wurtzite aluminum nitride (No. 186), complex formed by Hf at the Al position and C at the N position, spin-1/2 center with charge -1, near-Cs symmetry by DD-PBE0 on HSE06 geometries -> net spin on all the Al atoms 0.40 electrons, net spin on all the C atoms 0.02 electrons, net spin on all the Hf atoms 0.28 electrons, net spin on all the N atoms 0.31 electrons